{"compound": "SrTiPt2Ga", "space_group": "I-4m2", "system": "-1.5% biaxial strain in the (001) plane, other dimensions held", "method": "DFT (PBEsol)", "N(E) within ~0.2 eV of EF [states/eV per atom]": 0.960, "energy difference ΔE with respect to the unstrained lattice [meV/atom]": 6.358, "mean biaxial stress (tension positive) [GPa]": -3.648}
{"compound": "Rh2Sb", "space_group": "Fm-3m, No. 225", "method": "DFT (r2SCAN)", "N(E) within ~0.2 eV of EF [states/eV per atom]": 0.400, "average electron speed at the Fermi level [10⁵ m/s]": 7.425}
{"compound": "Mg2Zr3", "space_group": "R-3m, No. 166", "system": "in the unit cell of Ti3Mg2", "method": "DFT (PBEsol)", "N(E) within ~0.2 eV of EF [states/eV per atom]": 1.109}
{"compound": "ZrCu2Na2Te4", "space_group": "C2/m, No. 12", "method": "hybrid DFT (HSE06)", "N(E) within ~0.2 eV of EF [states/eV per atom]": 0.046}
{"compound": "BiHfAl", "space_group": "P4/nmm, No. 129", "system": "in the unit cell of MgHfBi", "method": "vdW-DF2", "N(E) within ~0.2 eV of EF [states/eV per atom]": 0.395}
{"compound": "Pd3Eu2", "space_group": "Immm, No. 71", "method": "BEEF-vdW", "N(E) within ~0.2 eV of EF [states/eV per atom]": 3.823, "near-EF spin polarization [%]": 92.10, "highest spin moment of any atom [Bohr magnetons]": 6.602}
{"compound": "Mo4Ti", "space_group": "R-3m, No. 166", "method": "WC", "N(E) within ~0.2 eV of EF [states/eV per atom]": 0.541}
{"compound": "InCu2Ba", "space_group": "R-3m, No. 166", "method": "DFT (r2SCAN)", "N(E) within ~0.2 eV of EF [states/eV per atom]": 0.528, "average electron speed at the Fermi level [10⁵ m/s]": 5.633, "directionally averaged bare plasma frequency [eV]": 4.991, "Drude ħω_p (ab-plane component) [eV]": 5.940, "direction-averaged ρλ [10⁻¹⁶ Ω m²]": 15.34, "(ρλ)_ab [10⁻¹⁶ Ω m²]": 11.25}
{"compound": "Al4MgSr", "space_group": "P6/mmm, No. 191", "system": "+2% [11-20] uniaxial strain", "method": "hybrid DFT (HSE06)", "N(E) within ~0.2 eV of EF [states/eV per atom]": 0.398}
{"compound": "AlAgTa", "space_group": "I4mm, No. 107", "method": "DFT (PBEsol)", "N(E) within ~0.2 eV of EF [states/eV per atom]": 0.495, "average electron speed at the Fermi level [10⁵ m/s]": 3.987, "G_VRH [GPa]": 57.08, "Young's modulus (Voigt–Reuss–Hill average) [GPa]": 152.1, "elastic modulus C11 [GPa]": 280.8, "elastic modulus C12 [GPa]": 65.86}
{"compound": "Hf3N2", "space_group": "R3m, No. 160", "method": "DFT (PBEsol)", "N(E) within ~0.2 eV of EF [states/eV per atom]": 0.606, "directionally averaged bare plasma frequency [eV]": 2.918, "Drude ħω_p (ab-plane component) [eV]": 2.748, "bare c-axis plasma frequency ωp,c [eV]": 3.233, "direction-averaged ρλ [10⁻¹⁶ Ω m²]": 18.02, "(ρλ)_ab [10⁻¹⁶ Ω m²]": 22.05}
{"compound": "In2AuZr", "space_group": "P4/mmm, No. 123", "method": "DFT (LDA)", "N(E) within ~0.2 eV of EF [states/eV per atom]": 0.400, "average electron speed at the Fermi level [10⁵ m/s]": 5.880}
{"compound": "Mg2B", "space_group": "P-3m1, No. 164", "method": "DFT (PBEsol)", "N(E) within ~0.2 eV of EF [states/eV per atom]": 0.296, "G_VRH [GPa]": 42.78, "Young's modulus (Voigt–Reuss–Hill average) [GPa]": 105.4, "elastic modulus C11 [GPa]": 181.2, "elastic modulus C12 [GPa]": 31.62, "elastic modulus C13 [GPa]": 21.98}
{"compound": "GaAl2CuLa", "space_group": "I4mm, No. 107", "system": "+1.5% equibiaxial strain in (001)", "method": "rMS-RPBEl", "N(E) within ~0.2 eV of EF [states/eV per atom]": 0.291, "energy difference ΔE with respect to the unstrained lattice [meV/atom]": 2.959, "mean biaxial stress (tension positive) [GPa]": 1.767}
{"compound": "ordered Hf1.5Zr0.5CN", "space_group": "Pmm2, No. 25", "method": "BEEF-vdW", "N(E) within ~0.2 eV of EF [states/eV per atom]": 0.190}
{"compound": "Ru3NbSi4", "space_group": "R3, No. 146", "system": "in the unit cell of NbCo3Si4", "method": "DFT (PBEsol)", "N(E) within ~0.2 eV of EF [states/eV per atom]": 0.484}
{"compound": "Pb7Sn3", "space_group": "C2/m", "system": "+2% biaxial strain in the (001) plane", "method": "DFT (LDA)", "N(E) within ~0.2 eV of EF [states/eV per atom]": 0.493, "mean biaxial stress (tension positive) [GPa]": 1.540}
{"compound": "V2B3", "space_group": "Cmcm", "system": "+2% biaxial strain in the (001) plane", "method": "DFT (r2SCAN)", "N(E) within ~0.2 eV of EF [states/eV per atom]": 0.398, "energy difference ΔE with respect to the unstrained lattice [meV/atom]": 13.65, "mean biaxial stress (tension positive) [GPa]": 12.70}
{"compound": "Ca2Zn2In", "space_group": "Immm", "method": "WC", "N(E) within ~0.2 eV of EF [states/eV per atom]": 0.503}
{"compound": "Rh3Zn", "space_group": "P4/mmm", "system": "on the lattice of Cu3Zn", "method": "DFT (LDA)", "N(E) within ~0.2 eV of EF [states/eV per atom]": 0.938, "average electron speed at the Fermi level [10⁵ m/s]": 3.786}
{"compound": "TiCu2Al", "space_group": "P2/m", "method": "DFT (r2SCAN)", "N(E) within ~0.2 eV of EF [states/eV per atom]": 0.798, "average electron speed at the Fermi level [10⁵ m/s]": 3.272, "directionally averaged bare plasma frequency [eV]": 4.606, "direction-averaged ρλ [10⁻¹⁶ Ω m²]": 9.555}
{"compound": "In3Ag4Au", "space_group": "P-6m2, No. 187", "method": "r²SCAN+SOC", "remark": "doubtful", "N(E) within ~0.2 eV of EF [states/eV per atom]": 0.345}
{"compound": "VHf3CN3", "space_group": "Pmmm, No. 47", "system": "in the unit cell of Hf3TiCN3", "method": "DFT (r2SCAN)", "remark": "doubtful", "N(E) within ~0.2 eV of EF [states/eV per atom]": 0.250, "highest spin moment of any atom [Bohr magnetons]": 2.157}
{"compound": "Zr2Lu3N4", "space_group": "P-3m1, No. 164", "method": "hybrid DFT (HSE06)", "N(E) within ~0.2 eV of EF [states/eV per atom]": 0.310}